SnCdP$_2$ chalcopyrite, +3% biaxial strain in the (001) plane by HSEsol => calculated direct band gap 0.837 eV [observed: unstrained SnCdP2 (chalcopyrite, I-42d): band gap 1.17 eV (direct, lowest interband transition A)]
HfCdO$_3$ [I4/mcm] by DD-r2SCANH => calculated direct band gap 3.082 eV
KAuCl₄ [P2₁/c], uniaxial strain ∥ [010]: +1.6% by HSE06@PBE => calculated direct band gap 2.782 eV
MgAg$_2$SiS$_2$Se$_2$ [C2] by DFT-HSE06 => calculated direct band gap 2.298 eV
C6H7NO3 [P21/m], at 1.5 GPa by r2SCAN+rVV10 => calculated direct band gap 3.433 eV
AuAl$_3$O$_6$ [P$\bar{1}$], at 6 GPa by DFT-HSE06 => calculated direct band gap 3.652 eV
C$_4$H$_4$O$_2$ [P$\bar{1}$] by DSH => calculated direct band gap 7.736 eV
HfGeO$_4$ [C2/m] by GW (G0W0@HSE06) => calculated direct band gap 6.574 eV, median photon energy of the optical transitions 12.51 eV
C [C2/m], -1% uniaxial strain along [100] by DFT-r2SCAN => calculated direct band gap 4.761 eV [observed: unstrained C (diamond, Fd-3m): smallest direct gap 7.4 eV (single crystal, 300 K, type IIa, optical)]
MgSbF5 [P-1], on the lattice of MgAuF5 by DFT-HSE06 => calculated direct band gap 3.806 eV
BaLaNS [Pca21] by DFT-HSE06 => calculated direct band gap 2.222 eV
H$_8$TiN$_2$F$_6$ [P$\bar{3}$m1], at 1 GPa by r2SCAN+D3(BJ) => calculated direct band gap 5.486 eV